| crystal | space group | theory | result |
|---|---|---|---|
| trigonal AlNi₂ | P-3m1 | r²SCAN | root-mean-square Fermi velocity 5.05 10⁵ m/s |
| trigonal Co₂TaB₂ | P3₁ | r²SCAN | root-mean-square Fermi velocity 1.37 10⁵ m/s |
| UWB2 | Pnma | r²SCAN | root-mean-square Fermi velocity 1.37 10⁵ m/s |
| NaW4O8 | I4/m | r²SCAN | root-mean-square Fermi velocity 2.47 10⁵ m/s |
| Ba3Sr2Ge3 | P1 | r²SCAN | root-mean-square Fermi velocity 2.93 10⁵ m/s |
| monoclinic Ir₂VB₂ | Cc | r²SCAN | root-mean-square Fermi velocity 1.75 10⁵ m/s |
| triclinic Nb₄TaTe₄ | P-1 | r²SCAN | root-mean-square Fermi velocity 2.45 10⁵ m/s |
| rhombohedral Ru₂Y₂Te | R-3m | r²SCAN | root-mean-square Fermi velocity 3.78 10⁵ m/s; ratio of the middle to the lowest plasma frequency 2.2 |
| cubic Be₂IrNi | Fm-3m | r²SCAN | root-mean-square Fermi velocity 8.98 10⁵ m/s |
| tetragonal TiYGe | P4/nmm | r²SCAN | root-mean-square Fermi velocity 4.18 10⁵ m/s; ratio of the highest to the lowest plasma frequency 1.86 |
| monoclinic Ni₄B₃ | - | r²SCAN | root-mean-square Fermi velocity 2.68 10⁵ m/s |
| Tc4Fe2GeSb | R-3m | r²SCAN | root-mean-square Fermi velocity 3.40 10⁵ m/s |
| tetragonal CuPtTi | I4mm | r²SCAN | root-mean-square Fermi velocity 4.04 10⁵ m/s; ratio of the middle to the lowest plasma frequency 1.2 |
| TaNb2InC2 | P63/mmc | r²SCAN | root-mean-square Fermi velocity 3.41 10⁵ m/s |
| orthorhombic Tc₂Th₃Ge₃ | Cmcm | r²SCAN | root-mean-square Fermi velocity 1.74 10⁵ m/s |
| beta-AuSe | C2/m | r²SCAN | root-mean-square Fermi velocity 4.15 10⁵ m/s; ratio of the highest to the middle plasma frequency in r2SCAN 1.1 |
| orthorhombic RuVP | Pnma | r²SCAN | root-mean-square Fermi velocity 1.82 10⁵ m/s |
| rhombohedral AlW₂Sc₂C₂N | R-3m | r²SCAN | root-mean-square Fermi velocity 1.53 10⁵ m/s |
| Zr5Sn3 | P63/mcm | r²SCAN | root-mean-square Fermi velocity 3.41 10⁵ m/s |
| Heusler GaVFe₂ | - | r²SCAN | root-mean-square Fermi velocity 3.67 10⁵ m/s |
| eta carbide (Fe₂C) | - | r²SCAN | root-mean-square Fermi velocity 3.19 10⁵ m/s; excess of the majority spin's squared plasma frequency over the minority's -1.9 eV² |
| L12 Mn3Rh | Pm-3m | r²SCAN | root-mean-square Fermi velocity 4.70 10⁵ m/s; excess of the majority spin's squared plasma frequency over the minority's -7.1 eV² |
| Ti3Ni5P4 | Pm | r²SCAN | root-mean-square Fermi velocity 1.52 10⁵ m/s |
| Fe2PdCu | I4/mmm | r²SCAN | root-mean-square Fermi velocity 6.05 10⁵ m/s; excess of the majority spin's squared plasma frequency over the minority's 24.3 eV² |